Calculated properties

r²SCAN predicts that AlSi$_{6}$ (R-3m) has a density of 2.16 g/cm³, an energy above competing phases of 203 meV/atom, a cohesive energy of 4.31 eV/atom and a states at Fermi level of 0.20 per eV per atom. r²SCAN gives FeCo$_{4}$Al (C2/m) a density of 7.72 g/cm³, an energy above competing phases of 58 meV/atom, a cohesive energy of 4.73 eV/atom and a states at Fermi level of 0.73 per eV per atom. r²SCAN+rVV10 predicts that HfTiSe$_{3}$ (C2/m) has a density of 6.93 g/cm³, an energy above competing phases of 13 meV/atom, a cohesive energy of 5.38 eV/atom and a states at Fermi level of 0.25 per eV per atom. r²SCAN predicts that Ba$_{4}$ZrN$_{4}$ (P-1) has a density of 5.69 g/cm³, an energy above competing phases of 20 meV/atom and a cohesive energy of 4.68 eV/atom. r²SCAN+rVV10 gives CuMgAlTe$_{3}$ (P2$_{1}$) a density of 4.74 g/cm³, an energy above competing phases of 25 meV/atom and a cohesive energy of 3.45 eV/atom. r²SCAN+rVV10 predicts that In$_{3}$NbS$_{6}$ (Cm) has a density of 4.47 g/cm³, an energy above competing phases of 147 meV/atom and a cohesive energy of 4.09 eV/atom. r²SCAN predicts that Hf$_{3}$Au$_{8}$In$_{13}$ (R3m) has a density of 10.84 g/cm³, an energy above competing phases of 22 meV/atom, a cohesive energy of 3.60 eV/atom and a states at Fermi level of 0.27 per eV per atom. r²SCAN+rVV10 gives MoH2F8 (Cmc21) a density of 3.28 g/cm³, an energy above competing phases of 9 meV/atom and a cohesive energy of 3.94 eV/atom. r²SCAN+rVV10 predicts that RhSiSe3Cl (Cmc21) has a density of 4.72 g/cm³, an energy above competing phases of 22 meV/atom and a cohesive energy of 4.06 eV/atom. r²SCAN gives BaGa$_{2}$O$_{4}$ (Imm2) a density of 5.05 g/cm³ and a cohesive energy of 5.15 eV/atom. r²SCAN+rVV10 predicts that Al$_{5}$BiP$_{4}$ (Pmm2) has a density of 3.64 g/cm³, an energy above competing phases of 45 meV/atom, a cohesive energy of 4.08 eV/atom and a states at Fermi level of 0.09 per eV per atom. r²SCAN+rVV10 gives ScGaTe$_{2}$Se (Pnma) a density of 4.84 g/cm³, an energy above competing phases of 83 meV/atom and a cohesive energy of 4.00 eV/atom. r²SCAN+rVV10 predicts that TaAu3 (Pm-3m) has a density of 18.25 g/cm³, a cohesive energy of 4.65 eV/atom and a states at Fermi level of 0.97 per eV per atom. r²SCAN+rVV10 gives CuTiSe$_{2}$ (P3m1) a density of 5.77 g/cm³, a cohesive energy of 4.45 eV/atom and a states at Fermi level of 0.119 per eV per atom. r²SCAN predicts that Zn$_{2}$AuInO$_{4}$ (R3m) has a density of 7.96 g/cm³ and an energy above competing phases of 14 meV/atom. r²SCAN predicts that Cu2Sc3S3 (I4/mmm) has a density of 4.38 g/cm³, an energy above competing phases of 243 meV/atom, a cohesive energy of 4.94 eV/atom and a states at Fermi level of 0.45 per eV per atom. r²SCAN predicts that YCo$_{3}$Si (P4/nmm) has a density of 6.55 g/cm³, an energy above competing phases of 15 meV/atom, a cohesive energy of 5.01 eV/atom and a states at Fermi level of 0.69 per eV per atom. r²SCAN+rVV10 gives ZrRuF$_{8}$ (P-1) (no spin) a density of 4.47 g/cm³, a cohesive energy of 4.88 eV/atom and a states at Fermi level of 0.917 per eV per atom. r²SCAN predicts that AlO(OH) (Pca21) has a density of 3.54 g/cm³, an energy above competing phases of 30 meV/atom and a cohesive energy of 5.37 eV/atom. When AlO(OH) (α, Pnma) is measured, the density is 3.35 g/cm³. r²SCAN gives Ti$_{2}$CrSn$_{4}$ (C2/m) a density of 6.70 g/cm³, an energy above competing phases of 88 meV/atom, a cohesive energy of 3.83 eV/atom and a states at Fermi level of 0.57 per eV per atom. r²SCAN gives Cu$_{6}$ZnSn (R-3m) a density of 9.04 g/cm³, an energy above competing phases of 54 meV/atom, a cohesive energy of 3.50 eV/atom and a states at Fermi level of 0.27 per eV per atom. rev-vdW-DF2 gives TiSe$_{2}$ (R-3c) a density of 5.02 g/cm³, an energy above competing phases of 21 meV/atom and a states at Fermi level of 0.35 per eV per atom. Measurements on TiSe2 (hexagonal, P-3m1) find a density of 5.26 g/cm³. r²SCAN+rVV10 gives Sc$_{3}$Se$_{3}$S (P2$_{1}$/m) a density of 4.39 g/cm³, an energy above competing phases of 63 meV/atom, a cohesive energy of 5.39 eV/atom and a states at Fermi level of 0.33 per eV per atom. r²SCAN gives SrIrO$_{4}$ (Pbcn) a density of 6.31 g/cm³, an energy above competing phases of -11 meV/atom and a cohesive energy of 5.03 eV/atom.